Calculated properties

Li<sub>3</sub>(NH<sub>2</sub>)<sub>2</sub>Br [C2] / HSE06+D3 / net moment 0.00 μB per atom